According to DFT-PBEsol, lithium tantalate (space group #127) has an energy difference ΔE with respect to the R3c phase of 90.55 meV/atom. According to PET-OMat-S (machine-learned potential), lithium niobate (space group #12) has an energy difference ΔE with respect to the R3c phase of 42.63 meV/atom.